Computed values

When NiCo2Mn (P4mm, #99) is calculated with PET-OMat-S (machine-learned potential), the heat of formation is 0.03 eV per atom. When RuCoAl2 (Fm-3m) is calculated with DFT-PBE, the heat of formation is -0.63 eV per atom. When a two-dimensional crystal of MnSiS3 is calculated with rev-vdW-DF2, the heat of formation is -0.53 eV per atom. We ran DFT-PBEsol on Ta2NbWSe8 (P-1) and found that its heat of formation is -0.53 eV per atom. When MoNbN2 (R-3m, #166) is calculated with PET-OMat-S (machine-learned potential), the heat of formation is -0.51 eV per atom. We ran DFT-PBE on TaWSe2Te2 (P-6m2) (remark: doubtful: it includes the strain energy of another functional's geometry) and found that its heat of formation is -0.41 eV per atom. When Hg5Cd2S7 (R3m, #160) is calculated with WC, the heat of formation is -0.38 eV per atom. When MgC6 (P6/mmm, #191) is calculated with optB88-vdW (remark: doubtful: it includes the strain energy of another functional's geometry), the heat of formation is 0.22 eV per atom.